Computed values

Within TASK, Sb7AlN4P4 in P3m1 (on the lattice of In7AlN4P4) is found to have an average DOS within approximately ±0.4 eV of the Fermi level of 0.295 states/eV per atom. Within PBEsol, Pd₁₂AuSn₃ intermetallic in P4/mmm, No. 123 (-1% uniaxial strain parallel to [001]) is found to have an average DOS within approximately ±0.4 eV of the Fermi level of 0.721 states/eV per atom, a strain energy of 0.466 meV/atom and a uniaxial stress (tension positive) of -0.893 GPa. Within HSE06, In₂Ga₂P₂AsSb in C2, No. 5 is found to have a theoretical electronic band gap of 0.93 eV. Sc₃CoGa₃Ge₂ (scandium cobalt gallium germanide) in P-62m, No. 189 (+0.75% uniaxial strain parallel to [1-100]) was studied in HSE06, where its average DOS within approximately ±0.2 eV of the Fermi level equals 0.208 states/eV per atom, its strain energy equals 0.474 meV/atom and its uniaxial stress (tension positive) equals 1.233 GPa. Within TASK, Ga₂SSe₂ in Immm, No. 71 is found to have an average DOS within approximately ±0.2 eV of the Fermi level of 0.171 states/eV per atom. AuZn₂Pb intermetallic in P4/mmm, No. 123 was studied in PBEsol, where its volume per atom equals 19.3 Å^3/atom. Within PET-MAD-S 1.6 (machine-learned potential), Sr₂CoVO₆ (strontium cobalt vanadium oxide) in Fm-3m, No. 225 is found to have a Hill-averaged shear modulus GH of 114.0 GPa, an E_Hill of 283.8 GPa, a c11 of 304.7 GPa, a c12 of 125.0 GPa, a c44 of 133.8 GPa and a VRH Poisson's ratio of 0.244. When unstrained Ge (Fd-3m) is measured, the hole mass is 0.3 m_e (298 K). Ge in P43212 (+1% biaxial strain in the (001) plane) was studied in r2SCAN+rVV10, where its harmonic mean of the directional hole effective masses equals 0.457 m0, its strain energy equals 2.217 meV/atom and its mean biaxial stress (tension positive) equals 1.692 GPa.